We ran HSE on an O vacancy with added F near the interface of amorphous SiO2 on amorphous InGaZnO4 (model 2) (6.6 Å into the amorphous InGaZnO4 from interface 1) (remark: one site in one model; a nearby site is lower; a lower state of another sort isn't counted; a lower structure may be missing; not checked against measurements) and found that its energy released on binding a free F atom, with the Fermi level at the valence-band maximum of amorphous InGaZnO4 is 3.62 eV and its energy released on binding a free F atom, with the Fermi level at mid-gap of amorphous InGaZnO4 is 4.93 eV. We ran HISS on O-deficient site (V_O) with added F close to the a-Al2O3/a-InGaZnO4 interface (distance from interface 2 into the amorphous InGaZnO4: 2.5 Å) (remark: one site in one model; a nearby site is lower; a lower state of another sort isn't counted; not checked against measurements) and found that its E_b(F) at constant q = +1 (vs. free F atom, E_b > 0 means bound) is 6.17 eV.